DFT results

Crystal	Symmetry	Case	Method	Result
NbTiCaBaO6	No. 99	-	DFT (PBE)	mass density 5.277 g/cm^3; average nearest-neighbor distance 2.139 Å; unit cell dimension a 4.025 Å; c-axis lattice parameter 8.047 Å; average nearest-neighbor distance around Ba (CN = 12) 2.889 Å; average nearest-neighbor distance around Ca (CN = 12) 2.814 Å
HPbOBr	Pnma	(100) surface, 3.6 Å film	LAK	electron affinity 3.2 eV